DFT results

ordered Cd₀.₅Zn₀.₅Te in P3m1, No. 156
functional: GGA-PBEsol
bulk modulus: 45 GPa

Ni₆GeSi₅ in Pmm2, No. 25
functional: GFN1-xTB (tight binding)
remark: doubtful: it relaxed to a cell whose proportions differ from the given one's by over 8%
volume: 13.3 Å³ per atom